DFT results

TlAuCl4 (space group C2/c) by r2SCAN+rVV10 → energy of formation -0.79 eV/atom
PtTlBi (space group F-43m) by PBEsol → net moment 0.00 μB/atom